Crystal, Case, Theory, Remark, Core-level C 1s binding-energy shift (relative to C bonded to 3 H and C in gaseous Hf(NEt2)4) [eV]
α-cristobalite SiO2(101) slab with single (Q3) silanols at a coverage of 4.9 nm⁻², "C atom (in C12H30HfN3; bonded to 3 H and C; one of 6 alike) of the adsorbed product of the step O-H* + Hf(NEt2)4 → O-Hf(NEt2)3* + HNEt2, coverage 0.61 per nm²", HSE06 ΔSCF on r2SCAN+rVV10 geometries, not checked against measurements; the product may have lower forms, -0.16